Computed values

## OSG (SiCOH) with one methyl group per Si atom (modeled as Si22C22O33H66), reaction Si-CH3 + NH3 → Si-NH2 + CH4 of one molecule with one Si-CH3 bond, average of 2 typical bonds
r²SCAN on r²SCAN+rVV10 geometries results
remark: barely checked against measurements; the glass is a bond-switching model; probably about 0.2 eV too low, to judge by coupled cluster on molecules; the molecule may have easier ways to react
barrier height ΔE‡ relative to the infinitely separated molecule and glass: 2.49 eV

## amorphous Al2O3 with 7.2 OH/nm², reaction Hf(NO3)4 → Hf(NO3)3* + NO3*, 1.11 nm² supercell
optB88-vdW//r²SCAN+rVV10 results
remark: r2SCAN+rVV10 missed its lab check on barriers; a lower path may exist; one patch of a glass that a learned potential made; other bonds change too; the slab has a lower form
saddle-point energy relative to the isolated reactants: -0.55 eV

## amorphous Ta2O5 with 4.7 OH per nm², reaction [C5H13O2Si]* + Ru(tmm)(CO)3 → [C5H13O2Si]Ru(tmm)(CO)2* + CO (Ru(tmm)(CO)3 = tricarbonyl(trimethylenemethane)ruthenium) at a full inhibitor layer of trimethoxy(propyl)silane (bound by Si(nPr)(OMe)3 + H* → SiC5H13O2* + CH4O; 1.6 per nm²), 1.27 nm² cell
rev-vdW-DF2//r²SCAN+rVV10 results
remark: not checked against measurements; an unconfirmed saddle; one patch of a glass that a learned potential made; the slab has a lower form
saddle-point energy relative to the isolated reactants: 1.29 eV
activation barrier from the adsorbed state: 1.91 eV

## SiO2 (amorphous), reaction Si-O + H2O → Si-OH + H-O of one molecule with one Si-O bond, lowest obtained in a survey of bonds of the same type
PBE0-D3(BJ) on r²SCAN+rVV10 geometries results
remark: barely checked against measurements; a learned potential made the glass; probably about 0.2 eV too low, to judge by coupled cluster on molecules; the attacked bond doesn't fully break
barrier height ΔE‡ relative to the infinitely separated molecule and glass: 0.47 eV

## bare (111) face of copper, reaction C4H4N* + H2O → pyrrole + OH* at a full inhibitor layer of pyrrole (bound by pyrrole → C4H4N* + ½ H2; 4.0 per nm²), 1.48 nm² supercell
optB88-vdW//r²SCAN+rVV10 results
remark: r2SCAN+rVV10 missed its lab check on layers' densities and losses
saddle-point energy relative to the isolated reactants: -0.18 eV
energy change of reaction from isolated reactants to adsorbed products: -0.41 eV
ΔE, separated reactants → separated products, annealed surface: 0.42 eV

## bare (110) face of molybdenum, reaction Mo(CO)6 → Mo(CO)5* + CO* at a full inhibitor layer of butylamine (bound by BuNH2 → C4H10N* + ½ H2; 5.9 per nm²), 1.54 nm² supercell
r²SCAN+rVV10 results
remark: not checked against measurements; the inhibitors move aside, over an unknown barrier; the top may be a constrained point on the way into the layer
saddle-point energy relative to the isolated reactants: 2.68 eV
transition-state destabilization by the inhibitor (positive if raised), inhibited minus uninhibited surface at their respective best sites: 7.99 eV

## H-passivated Si(100)-2×1 with each dimer atom bonded to one H, reaction [C4H9O3P]H* + Hf(NMe2)4 → [C4H9O3P]Hf(NMe2)3* + HNMe2 (Hf(NMe2)4 = tetrakis(dimethylamido)hafnium) at a full inhibitor layer of butylphosphonic acid (bound by BuPO3H2 + H* → PC4H10O3* + H2; 5.1 per nm²), less one molecule per cell,, 1.18 nm² supercell
optB88-vdW//r²SCAN+rVV10 results
remark: not checked against measurements
saddle-point energy relative to the isolated reactants: 0.38 eV
activation barrier from the adsorbed state: 1.35 eV
energy change of reaction from isolated reactants to adsorbed products: -0.32 eV
reaction energy to the fully separated products, referenced to the separated reactants: -0.76 eV

## bare (0001) face of ruthenium, reaction [C4H10O3P]H* + Ru(EtCp)2 → [C4H10O3P]Ru(EtCp)* + EtCpH (Ru(EtCp)2 = bis(ethylcyclopentadienyl)ruthenium) at a full inhibitor layer of butylphosphonic acid (bound by BuPO3H2 → PC4H10O3* + ½ H2; 5.7 per nm²), less one molecule per cell,, 1.57 nm² supercell
rev-vdW-DF2//r²SCAN+rVV10 results
remark: not checked against measurements; from a constrained structure, not a true saddle; the reference layer relaxed to a lower form
saddle-point energy relative to the isolated reactants: 3.65 eV
activation barrier from the adsorbed state: 4.33 eV

## amorphous HfO2 with 6.7 OH per nm², reaction [C4H9O3P]H* + MoO2Cl2 → [C4H9O3P]MoOCl2(OH)* at a full inhibitor layer of butylphosphonic acid (bound by BuPO3H2 + OH* → PC4H10O3* + H2O; 3.3 per nm²), less one molecule per cell,, 1.19 nm² cell
HSE06-D3(BJ)//r²SCAN+rVV10 results
remark: not checked against measurements; one patch of a glass that a learned potential made
saddle-point energy relative to the isolated reactants: 0.29 eV
activation barrier from the adsorbed state: 1.55 eV
energy change of reaction from isolated reactants to adsorbed products: -0.97 eV

## amorphous SiCN:H dielectric whose H atomic fraction is 39% (represented by Si36N22C28H54), reaction Si-N + HBr → Si-Br + H-N of one molecule with one Si-N bond, one site selected for a low-lying product, d(Si–N) = 1.79 Å, ∠Si–N–Si = 112° and 127° involving this bond, attacked Si with 4 N neighbors, leaving N with 3 Si
PBE0-D3(BJ) on r²SCAN+rVV10 geometries results
remark: barely checked against measurements; the glass is a bond-switching model; probably about 0.2 eV too low, to judge by coupled cluster on molecules
barrier height ΔE‡ relative to the infinitely separated molecule and glass: 3.39 eV
E_a (from the molecule's lowest state next to the bond): 3.81 eV

## a-Si3N4 with 4.3 NH2/nm² and 4.3 NH/nm², reaction N-H* + Ru(EtCp)2 → N-Ru(EtCp)* + EtCpH (Ru(EtCp)2 = bis(ethylcyclopentadienyl)ruthenium) at a full inhibitor layer of methanesulfonic acid (bound by MeSO3H + NH2* → CH3SO3* + NH3; 3.4 per nm²), 1.16 nm² supercell
optB88-vdW//r²SCAN+rVV10 results
remark: not checked against measurements; a higher saddle may lie on the way; its edge-sharing tetrahedra may be unusually reactive; one patch of a glass that a learned potential made; the slab has a lower form
saddle-point energy relative to the isolated reactants: 3.38 eV
activation barrier from the adsorbed state: 4.37 eV
transition-state destabilization by the inhibitor (positive if raised), inhibited minus uninhibited surface at their respective best sites: 2.08 eV

## bare (110) face of tungsten, reaction HfCp(NMe2)3 → C11H22HfN3* + H* (by C-H scission; HfCp(NMe2)3 = (cyclopentadienyl)tris(dimethylamido)hafnium) at a full inhibitor layer of butanethiol (bound by BuSH → C4H9* + S* + ½ H2; 2.7 per nm²), less one molecule per cell,, 1.48 nm² supercell
r²SCAN+rVV10 results
remark: not checked against measurements; an unconfirmed saddle
saddle-point energy relative to the isolated reactants: -0.91 eV
activation barrier from the adsorbed state: 0.40 eV
transition-state destabilization by the inhibitor (positive if raised), inhibited minus uninhibited surface at their respective best sites: 2.30 eV